Ir(111) with one fcc-bound O atom per four top-layer Ir atoms (2×2 periodicity), surface Ir atom (bonded to 9 Ir, and to Br of the adsorbate; 1.2 Å below the adsorbate-free surface's top heavy atom; one of 2 alike) beside reacted HBr (split into Br (on Ir) and H (on O)), surface concentration Γ = 0.98 nm⁻² by r2SCAN ΔSCF on r2SCAN+rVV10 geometries (remark: other products may be lower) -> core-level Ir 4f7/2 binding energy (from the Fermi level, calibrated to one measured line) 60.32 eV, core-level Ir 4f7/2 binding-energy shift (relative to the substrate's own line) -0.49 eV, initial-state part of the Ir 4f7/2 shift (relative to the substrate's own line) -0.50 eV, final-state (screening) part of the Ir 4f7/2 shift (relative to the substrate's own line) 0.01 eV